monoclinic HfO<sub>2</sub> (space group No. 14), F–Sc complex (F<sub>i</sub>–Sc<sub>Hf</sub>) by HSE (remark: Sc_Hf–F_i(0) can rearrange into a lower defect; the host may rearrange around Sc_Hf–F_i(0); Sc_Hf–F_i can rearrange into a lower defect) -> total magnetic moment in charge state 0 0 μ_B
corundum (Al<sub>2</sub>O<sub>3</sub>), Hf–Ge complex (Hf<sub>Al</sub>–Ge<sub>Al</sub>) by HSE -> total magnetic moment in charge state +2 0 μ_B, total magnetic moment in charge state 0 0 μ_B, total magnetic moment in charge state -1 1 μ_B, total magnetic moment in charge state -2 0 μ_B